A neutral Co monovacancy (site 2 of 2) in SrCo₄O₈ in R-3m (26-site supercell) was studied in r²SCAN, where its mean outward NN displacement Δr around the defect equals 0.133 Å and its greatest distance moved by any host atom equals 0.181 Å.
Within HSE12s, the (110) surface of Ta4Rh5In in P4/mmm (4.1 Å film) (remark: doubtful: it includes the strain energy of another functional's geometry) is found to have a surface energy of 2.30 J/m^2.
the LiIO₃(10-10) surface in P6₃ (film thickness 9.4 Å) was studied in PBEsol, where its E_vac − E_CBM equals 2.66 eV.
Within PBEsol, LuPtSi in Fdd2 (remark: doubtful: it relaxed to a cell whose proportions differ from the given one's by over 8%) is found to have a calculated band-gap energy of 0.00 eV.
Within r²SCAN, the (110) surface of In2NAs in Pmc21 (10.1 Å film) is found to have a valence band maximum below the vacuum level of 5.19 eV.
Within r²SCAN, the RhAsS(010) surface in Pca2₁ (film thickness 17.3 Å) is found to have a valence band maximum below the vacuum level of 5.04 eV.
Within SOGGA, a neutral Hg monovacancy (site 1 of 2) in Hg₃Zn₄S₇ in I-4m2 (28-site supercell) (remark: doubtful) is found to have a cell spin magnetic moment of 0.393 μ_B and a largest on-site spin moment of 0.039 μ_B.
A two-dimensional (2D) nanosheet of WSTe in R3m (4 ML) was studied in rVV10, where its energy of cleavage equals 0.47 J/m^2.
An Al dopant on a Zn site (next to 1 Ge and 4 Zn) in Sr₂Zn₅Ge₃ in Cmm2 (1 out of 15) was studied in LDA (remark: doubtful: it includes the strain energy of another functional's geometry), where its substitution energy equals -0.15 eV.
Ni₃AgCu₂Sn₂ in Pm was studied in PBEsol, where its average volume per atom equals 13.7 Å³ per atom.
the CsAlSe₂(001) surface in C2/c (film thickness 22.2 Å) was studied in HSEsol, where its calculated band-gap energy equals 3.45 eV.
MgCd2CuO4 in Cmmm was studied in TPSS (remark: doubtful: it includes the strain energy of another functional's geometry), where its E_mix (ref. MgCd₃O₄ and MgCu₃O₄, both Cmmm) equals 59.20 meV/atom.
V₃Al in Pm-3n was studied in optB88-vdW, where its density of states within about 0.4 eV of the Fermi energy equals 1.509 states/eV per atom.
Within r²SCAN, Rh₂Pt₃ in I4/mmm is found to have a ΔEf of -0.02 eV/atom.
cubic Laves phase LaCo₂ was studied in r2SCAN+rVV10, where its density of states within about 0.4 eV of the Fermi energy equals 0.913 states/eV per atom, its electron spin polarization in an energy window around EF equals -47.50 % and its largest on-site spin moment equals 1.153 μ_B.
Within HISS, Sc₅GeTe₅ in C2/m is found to have a density of states within about 0.4 eV of the Fermi energy of 0.237 states/eV per atom.
the Mg₂TiAu₃(101) surface in P4/mmm (film thickness 12.1 Å) was studied in r²SCAN, where its net spin moment equals 0.20 μB/atom.
the Ba₂In(100) surface in Pnma (film thickness 11.7 Å) was studied in r²SCAN, where its density of states within about 0.2 eV of the Fermi energy equals 0.933 states/eV per atom.
An Al dopant on a Ge site in double perovskite MgLa₂GeO₆ (1 out of 4) was studied in PBEsol, where its substitution energy equals -1.21 eV.
A Pt dopant on a Pd site in ScPd₂Zn₃ in P6/mmm (with 25% platinum) was studied in PBEsol, where its density of states within about 0.4 eV of the Fermi energy equals 0.531 states/eV per atom.
Within r2SCAN+SOC, In substituting for Cd in Ba2CdH6 in I4/mmm (1 in 5) is found to have a calculated widest gap in the density of states around EF of 1.570 eV and a calculated energy gap between occupied and unoccupied states of 0.000 eV.
PtAu₄Ag in Cmc2₁ was studied in LDA, where its density of states within about 0.4 eV of the Fermi energy equals 0.362 states/eV per atom.
A sheet of W2ReS4Se2 in Cm (2 layers) was studied in r2SCAN+D3(BJ) (remark: doubtful), where its work function φ equals 4.17 eV.
Within HSE06, a neutral Bi monovacancy in Cs₂Lu₂Bi₂S in I4/mmm (35-site supercell) is found to have a density of states within about 0.4 eV of the Fermi energy of 0.144 states/eV per atom.